AM05 predicts that ScTi3Bi2P2 (P-3m1) (P3m1 order with 2% unlike pairs) (remark: doubtful: it includes the strain energy of another functional's geometry) has a total energy with respect to the P3m1 configuration with 24% unlike-atom pairs of -8.660 meV atom⁻¹.